Computed values

Formula, System, Theory, Remark, Quadrupole coupling C_Q of ⁶⁷Zn [MHz]
a-In–Ga–Zn–O with cation ratio In:Ga:Zn = 5:1:3, "Zn atom (bonded to 4 O; 3.97 Å from the defect) at an O vacancy (charge 0; the missing O was bonded to 4 In; nearest metals In at 1.8 Å, In at 1.9 Å, In at 1.9 Å, In at 3.6 Å and In at 3.7 Å)", HSE06 on r2SCAN geometries, such values missed their lab check; a learned potential made the glass, 15.5
a-In–Ga–Zn–O with cation ratio In:Ga:Zn = 10:1:1, "Zn atom (bonded to 4 O; 3.78 Å from the defect) at an O vacancy with one H 2.5 Å away (charge -1; as H on metal; the missing O was bonded to 3 In and 1 Ga; the metals nearest to the vacant site are Ga at 1.6 Å, In at 2.1 Å, In at 2.2 Å, In at 2.4 Å and In at 3.6 Å)", LAK on r2SCAN geometries, "such values missed their lab check; a learned potential made the glass; the structure isn't a minimum in HSE06; metals trap two of the electrons, and in HSE06 such forms are almost never as stable as charge +1", 27.5